Task: estimate the optB88-vdW//rev-vdW-DF2 result for CO2* → CO* + O* on Ir(211) precovered with 5.5 O/nm² (A = 1.09 nm²) (remark: the same calculation in rev-vdW-DF2 missed its lab check on clean surfaces' barriers; it binds differently on the clean surface).
Answer: change in transition-state energy from the clean surface, with both energies relative to the gas 0.78 eV

Task: estimate the RPBE//rev-vdW-DF2 result for the reaction MoH2Cp2* → MoH2(Cp)* + (Cp)* on Mo(110) precovered with 1.1 (Cp) per nm² (A = 1.75 nm²) (remark: the clean surface was searched harder than the layer).
Answer: change in transition-state energy from the clean surface, with both energies relative to the gas 0.45 eV

Task: estimate the RPBE//rev-vdW-DF2 result for the reaction Ru(cymene)(chd)* → Ru(cyclo[C(CH(CH3)2)CHCHC(CH2)CHCH])(chd)* + H* on Ru(0001) precovered with 5.0 O per nm² (1.59 nm² cell, chd: 1,3-cyclohexadiene, cymene: p-cymene).
Answer: change in transition-state energy from the clean surface, with both energies relative to the gas 0.43 eV

Q: What does RPBE//rev-vdW-DF2 give for the reaction Rh(CH2CHCHCH2)(Cp)* → Rh(cyclo[CCHCHCHCH])(CH2CHCHCH2)* + H* on Rh(211) precovered with 11.2 H per nm² (A = 1.78 nm²) (remark: it binds differently on the clean surface)?
A: The change in transition-state energy from the clean surface, with both energies relative to the gas is 1.23 eV.

Task: estimate the rev-vdW-DF2 result for the reaction Ni(tmeda)Cl2* → Ni(tmeda)Cl* + Cl* on Ni/Si-terminated NiSi(111) precovered with 5.2 CH3 per nm² (1.54 nm² cell, tmeda: tetramethylethylenediamine) (remark: this method missed its lab check on clean surfaces' barriers; DFT didn't follow the whole path; it binds differently on the clean surface).
Answer: change in transition-state energy from the clean surface, with both energies relative to the gas 2.48 eV